First-principles data

4H-SiC, pair made of F at the C position and As at the Si position by DFT-r2SCAN -> transition level above valence band (+2/+1) 1.50 eV, transition level above valence band (+1/0) 2.10 eV
delafossite AgScO2 (space group R-3m), Sc self-interstitial by r2SCAN with HSE06 band edges -> emission width at 300 K (hole capture at charge +2) 0.45 eV
cubic K3OI (space group Pm-3m), K monovacancy, in the growth that favours it most by r2SCAN+rVV10 with HSE06 band edges (remark: further charges may be stable) -> formation energy with Fermi level at valence band top (charge 0) 0.78 eV, formation energy with Fermi level at valence band top (charge -1) 1.80 eV
tetragonal SrHfO3, La at the Sr position by r2SCAN with HSE06 band edges (remark: further charges may be stable; The perfect crystal gains by a distortion that a defect or a carrier set off in another calculation, so it is probably unstable at 0 K, and these numbers are for the undistorted form) -> unpaired electrons (charge +1) 0.00, unpaired electrons (charge 0) 1
tetragonal Mg2HgZnS4 (space group I-42m), Sm at the Hg position, in the growth that favours it most by r2SCAN with HSE06 band edges -> formation energy with Fermi level at valence band top (charge +1) -0.37 eV, formation energy with Fermi level at valence band top (charge 0) 2.39 eV, formation energy with Fermi level at valence band top (charge -1) 5.27 eV
Cd4Te3Se (space group R3m), Eu on Cd's site, site 3a at 0 0 0.74, in the growth that favours it most by r2SCAN+rVV10 with HSE06 band edges (remark: further charges may be stable) -> formation energy with Fermi level in mid gap 1.59 eV
Cd3ZnSe4 (space group P-43m), F on Se's site by DFT-HSE06 -> transition level above valence band (+1/0) 1.68 eV, transition level below conduction band (+1/0) 0.02 eV
brookite TiO2, F at the O position, site 8c at 0.18 0.51 0.35 by DFT-HSE06 (remark: further charges may be stable) -> transition level above valence band (+1/0) 3.73 eV, transition level below conduction band (+1/0) 0.14 eV
(100) MnP-type FeAs surface (space group Pnma), terminated by half a plane of Fe over As by DFT-r2SCAN -> tensile surface stress averaged over directions 1.1 N/m
A-type Y2O3 (space group P-3m1), Cl at the O position, site 1a at 0 0 0, in the growth that favours it most by r2SCAN with HSE06 band edges -> formation energy with Fermi level at valence band top (charge +1) -2.74 eV
monoclinic Hf3O3N2 (space group Cm), S at the N position, site 2a at 0.62 0 0.69, in the growth that favours it most by r2SCAN with HSE06 band edges -> formation energy with Fermi level in mid gap 1.86 eV
(100) tetragonal NaMgAs surface (space group P4/nmm), terminated by NaMgAs over NaMgAs by DFT-r2SCAN -> surface energy 0.7 J/m2
monoclinic BaTi2O5 (space group C2) by DFT-r2SCAN -> calculated least direct gap 3.09 eV
rhombohedral Li8TaNb7O24 (space group R3), H interstitial by DFT-HSE06 -> emission width at 300 K (hole capture at charge 0) 0.66 eV
triclinic C4H12CaO10 (space group P-1), O monovacancy, site 2i at 0.3 0.14 0.4, in equilibrium with the phases into which the crystal would decompose by r2SCAN+rVV10 with HSE06 band edges -> formation energy with Fermi level at valence band top (charge 0) 1.53 eV
(001) orthorhombic CaMg2Ga surface (space group Cmcm), terminated by Mg over CaGa by DFT-r2SCAN -> outer atoms move out from slab middle (Mg) -0.09 Å